Calculations on the reaction Al(py)* + pyridine(g) → Al(py)2* (py = pyridine) at a top Al atom (originally bonded to 3 F and 3 O) on fluorinated alpha-Al2O3(0001), 10.2 F/nm² (rebuilt surface, 1.37 nm² simulation cell) with r2SCAN+rVV10 (remark: not checked against measurements; a state may be metastable; the starting site has a lower form; the surface has many rebuilt forms, and lower ones may exist) yield a reaction energy of the ligand's uptake of -0.84 eV.

With rev-vdW-DF2//r2SCAN+rVV10, we obtain for the reaction HfH3* + F* + SiH4(g) → HfH4* + SiH3F(g) at a top Hf atom (originally bonded to 5 F and 1 O) on amorphous HfO2 with 6.7 F per nm² (1.19 nm² cell) (remark: not checked against measurements; one patch of a glass that a learned potential made; the surface is metastable, as it has a lower form) a reaction energy of the ligand's uptake of 0.98 eV.